Calculated properties

- Sc4Se3STe2 (space group Cm): DFT-LDA (remark: doubtful: it includes the strain energy of another functional's geometry) energy of mixing from Sc2Se2Te and Sc2S2Te in the R3m structure 4.198 meV/atom
- Sc2SeSTe (space group Cm): DFT-LDA (remark: doubtful: it includes the strain energy of another functional's geometry) energy of mixing from Sc2Se2Te and Sc2S2Te in the R3m structure 7.006 meV/atom